1. tetragonal Ba4GeP (P4/mmm): OFR2 density of states within about 0.2 eV of the Fermi energy 0.671 states/eV per atom
2. ZrCoNi4 (F-43m), at 2.5 GPa: DFT-LDA density of states within about 0.2 eV of the Fermi energy 1.404 states/eV per atom, spin polarisation near the Fermi level -61.59 %, highest spin magnetic moment among all atomic sites 1.591 μ_B